## (SiO₂)₀.₇₃₄(Y₂O₃)₀.₁₉(B₂O₃)₀.₀₇₆ glass
r²SCAN results
remark: a learned potential made the glass
zero-frequency dielectric constant: 7.802

## tantalum zirconium silicon oxide glass (Ta$_{0.66}$Zr$_{0.22}$Si$_{0.12}$O$_{2.33}$)
r2SCAN with HSE06's shift results
remark: a learned potential made the glass
calculated Tauc-plot optical bandgap: 4.871 eV
refractive index (633 nm): 2.033